Simulation summary

HSE06 predicts that the Ti-Fe-Pt compound TiFe$_2$Pt$_8$ (C2/m, #12) has a computed band gap E$_g$ of 0.00 eV. r2SCAN gives WAlP (I4mm) a computed band gap E$_g$ of 0.00 eV. r2SCAN+rVV10 predicts that La1 Li2 Sb1 Se4 (Imma, #74) has a computed band gap E$_g$ of 1.41 eV. HSE06 predicts that KAgCrCl6 (#5) has a computed band gap E$_g$ of 1.52 eV. HSE06 predicts that Cs3 O8 P2 Tm1 (P$\bar{3}$m1, #164) (remark: 4f levels left out) has a computed band gap E$_g$ of 6.69 eV. r2SCAN gives Cu2 Hf1 In2 Pt2 Zr1 (P$\bar{4}$m2, #115) a computed band gap E$_g$ of 0.00 eV. r2SCAN predicts that the Ca-Ga-Sn compound Ca$_2$GaSn (P2$_1$/m, #11) has a computed band gap E$_g$ of 0.00 eV. r2SCAN+rVV10 predicts that Cl4 F1 Tc1 (P$\bar{1}$, #2) has a computed band gap E$_g$ of 0.00 eV. HSE06 gives Ti3PS3 (I4132) a computed band gap E$_g$ of 0.18 eV. HSE06 predicts that the lithium cerium arsenide Li$_2$CeAs$_2$ (P$\bar{3}$m1, #164) has a computed band gap E$_g$ of 1.19 eV. HSE06 gives hexagonal trisodium antimonide (P6$_3$/mmc, #194) a computed band gap E$_g$ of 1.04 eV. Measurements on Na3Sb (P63/mmc) find a band gap of 1.1 eV (hexagonal, Na3As type, n-type). r2SCAN gives the vanadium tungsten boride VW$_2$B$_2$ (P4/mbm, #127) a computed band gap E$_g$ of 0.00 eV.